First-principles data

Calculations on an Ag1 Rh2 S4(100) slab (Fd-3m) with r2SCAN yield an E_surf of 0.76 J m-2. Calculations on a C2 F1 N1 O1 S1(201) slab (Pca21) with r²SCAN+rVV10 yield an E_surf of 0.15 J m-2. With r2SCAN, we obtain for the (001) surface of Ca3Pd6Bi5 (Immm) an E_surf of 0.65 J m-2. Calculations on an Ag2 Cu1 P1 S4(110) slab (Pmn21) with r2SCAN yield an E_surf of 0.19 J m-2. With r²SCAN+U, we obtain for a Ca1 Cu2 O8 V2(012) slab (P21/c) an E_surf of 0.57 J m-2. Calculations on the (101) surface of SnPOF7 (Pbca) with r²SCAN+rVV10 yield an E_surf of 0.16 J m-2. Calculations on a Pt5 Si1 Tl1(111) slab (P4/mmm) with r2SCAN (remark: perhaps lowered by a distortion) yield an E_surf of 1.43 J m-2. With r2SCAN, we obtain for a Be2 Pt1 Ta2(111) slab (P4/mbm) an E_surf of 2.94 J m-2. Calculations on a CsCl-type scandium antimonide(221) slab with r²SCAN+rVV10 (remark: perhaps lowered by a distortion) yield an E_surf of 0.42 J m-2. Calculations on an O24 Ti7 Zr5(011) slab (Pc) with r2SCAN yield an E_surf of 1.47 J m-2. Calculations on a La1 Li4 Pd2(110) slab (P42/mnm) with r2SCAN yield an E_surf of 0.64 J m-2. With r2SCAN, we obtain for a B1 La1 Ni3(121) slab (Imma) (spin polarisation off) an E_surf of 1.60 J m-2. With r2SCAN, we obtain for the (201) surface of Ti2V2C3 (C2/m) an E_surf of 2.52 J m-2. With r²SCAN+rVV10, we obtain for a rock-salt scandium arsenide(100) slab an E_surf of 0.92 J m-2. With r²SCAN+rVV10, we obtain for a Br6 Li2 Re1(10-11) slab (P-31m) an E_surf of 0.22 J m-2. With r²SCAN+rVV10, we obtain for a C1 Pt1 Zr3(010) slab (Pnma) an E_surf of 2.40 J m-2. Calculations on a Ba2 Ge1 Se4(010) slab (P21/m) with r²SCAN+rVV10 yield an E_surf of 0.43 J m-2. Calculations on a Hf1 K2 O3(11-22) slab (P63/mcm) with r2SCAN yield an E_surf of 0.67 J m-2. With r2SCAN, we obtain for a rhombohedral antimony(01-12) slab (R-3m) an E_surf of 0.28 J m-2. With r2SCAN, we obtain for a beta-germanium nitride(11-20) slab (P63/m) an E_surf of 1.62 J m-2. Calculations on the (100) surface of Ca3CuAg (Pmc21) with r²SCAN+rVV10 yield an E_surf of 0.76 J m-2. With r²SCAN+rVV10, we obtain for a B4 Sr1(110) slab (P4/mbm) an E_surf of 2.02 J m-2. Calculations on a Rh1 Zn1 Zr1(021) slab (Cmcm) with r2SCAN yield an E_surf of 1.79 J m-2. With r2SCAN, we obtain for an Au6 Mg3 Zn1(10-2) slab (P21/m) an E_surf of 0.90 J m-2. Calculations on the (121) surface of Sc3PN (Pnma) with r2SCAN yield an E_surf of 1.59 J m-2. With r2SCAN, we obtain for a Bi1 Ca1 O5 Ta1(21-1) slab (P21/c) an E_surf of 0.72 J m-2. Calculations on an Al1 Nd1 Pt2 Si1(201) slab (P4/nmm) with r2SCAN yield an E_surf of 1.41 J m-2. With r2SCAN, we obtain for a Ca1 Pd4 Sn2(100) slab (P42/mnm) an E_surf of 1.01 J m-2. With r2SCAN, we obtain for an As2 Mg1 O6(11-22) slab (P-31m) an E_surf of 1.14 J m-2. With r2SCAN, we obtain for the (100) surface of LaPtSi2 (Cmcm) an E_surf of 1.43 J m-2. With r2SCAN, we obtain for a Ru1 Ti3(011) slab (Immm) an E_surf of 2.29 J m-2. With r2SCAN, we obtain for a Nb3 Sb2 Te5(211) slab (P42/mnm) an E_surf of 0.84 J m-2.